compound  space group  case  method  remark  CBM depth below vacuum [eV]
Gd5Y11O24  P1  (01-1) surface, ending in O over GdO, O and Y2O, from the bulk band edges  r²SCAN  -  0.77
TmSeO₃Cl  Pnma  (010)-oriented surface, top layer O, then TmSeOCl, from the bulk band edges  r²SCAN  4f levels left out  2.86